DFT results

| Compound | Space group | Functional | Average distance from Ge to its 3 nearest neighbors [Å] |
|---|---|---|---|
| LaPtSiGe | Amm2 | r²SCAN | 2.495 |